Calculated properties

With r²SCAN+D3(BJ)-ATM, we obtain for Ga5P3As2(010) surface (space group Cm) (thickness t = 3.9 Å) an electron affinity χ of 3.63 eV.
With r²SCAN+SOC, we obtain for Sb incorporated on the Sn sublattice (Sb_{Sn}) (7-fold site) in Co3Sn7 (space group Im-3m) (1 out of 28) (remark: doubtful: it includes the strain energy of another functional's geometry) a substitution energy E_sub of 0.24 eV.